Computed values

r2SCAN predicts that tetragonal Ba1 Cu1 Li1 S2 (I-4m2) has a density of 4.64 g/cm³, an energy above competing phases of 4 meV/atom and a cohesive energy of 4.17 eV/atom.
r2SCAN+U gives Na3NiCoMnO6 (Cm) a spin polarisation of a current along its best direction of 0.0 %, a largest altermagnetic splitting of 0.00 eV and a mean altermagnetic splitting of 0.000 eV.
r2SCAN+rVV10 gives rhombohedral O8 Pb1 Se2 Tl2 (R-3m) a shear modulus of 14 GPa and a Young's modulus of 39 GPa.
r2SCAN+U+rVV10 predicts that tetragonal Mn1 Mo2 O4 (I4<sub>1</sub>/amd) has a density of 5.92 g/cm³ and an energy above competing phases of -29 meV/atom.
r2SCAN+rVV10 predicts that monoclinic Ga3 Mn5 Sn1 Ti1 (Pm) has a largest atomic moment of 3.58 μB, a magnetisation of 1.18 T, a size of the spin polarisation at Fermi level of 24 % and a lead of parallel spins over the best other order of 4 meV per magnetic atom.
r2SCAN gives cubic Cr1 O6 Ra1 Sr1 Ta1 (F-43m) a formation energy of -3.06 eV/atom.
r2SCANh predicts that chalcopyrite BeSiP<sub>2</sub> has a formation energy of -0.47 eV/atom.
r2SCAN+rVV10 gives Cs2TlBiSb2 (R3m) a density of 6.61 g/cm³, an energy above competing phases of 12 meV/atom, a cohesive energy of 2.42 eV/atom and a states at Fermi level of 0.24 per eV per atom.